BaZn2In (R3m) was studied in r²SCAN, where its field gradient Vzz (Ba) equals -6.08 ×10²¹ V/m², its field gradient's asymmetry (Ba) equals 0.00, its quadrupole coupling size (Ba) equals 34.7 MHz, its highest NQR line (Ba) equals 17.3 MHz, its field gradient Vzz (In) equals -1.55 ×10²¹ V/m² and its field gradient's asymmetry (In) equals 0.00.
Hf6CuZn5 (Immm) was studied in r²SCAN, where its nearest neighbours (Hf–Cu) equals 2.81 Å and its nearest neighbours (Hf–Zn) equals 2.82 Å.
triclinic UH12C8O6 (P-1) was studied in r2SCAN+rVV10, where its electron mass (along a) equals 16 m_e.
Within r²SCAN, monoclinic Sr3Zn2In2 (C2/m) is found to have an elastic constant (C44) of 28.8 GPa, an elastic constant (C55) of 17.4 GPa, an elastic constant (C66) of 12.8 GPa, an elastic constant (C15) of 6.9 GPa, an elastic constant (C25) of -3.8 GPa and an elastic constant (C35) of 5.9 GPa.
Within r²SCAN, DyPdGe (Imm2) is found to have a formation energy of -1.06 eV/atom.
Within r2SCAN with spin–orbit coupling, AgCuCdSiSe4 (I-4) is found to have a valence split off energy of 0.11 eV, a valence spin splitting of 0.00 meV, a conduction spin splitting of 0.00 meV and a conduction spin splitting coefficient α of 0.12 eV Å.
tetragonal VFe2Co (P4/mmm) was studied in r²SCAN, where its resistivity times mean free path along worst axis equals 8.81 ×10⁻¹⁶ Ω m² and its spin polarisation of current equals 12 %.
Within r²SCAN, trigonal PdPtAg (P3m1) is found to have a resistivity times mean free path along worst axis of 11.5 ×10⁻¹⁶ Ω m².